Formula & Case & Theory & Remark & Energy relative to the R3m structure [meV/atom] \\
\hline
6H-SiC & P63mc configuration 2 prior to optimization & PBE & doubtful: it includes the strain energy of another functional's geometry & -0.43 \\